First-principles data

TaVSe$_{5}$ in Pmn2$_{1}$, No. 31 by r2SCAN+rVV10 (remark: doubtful: it includes the strain energy of another functional's geometry) -> E$_{mix}$ (ref. V$_{2}$Se$_{5}$ and Ta$_{2}$Se$_{5}$, both Pmmn) 6.181 meV per atom
Ta3VSe10 in Pm by LDA (remark: doubtful: it includes the strain energy of another functional's geometry) -> E$_{mix}$ (ref. V$_{2}$Se$_{5}$ and Ta$_{2}$Se$_{5}$, both Pmmn) 2.723 meV per atom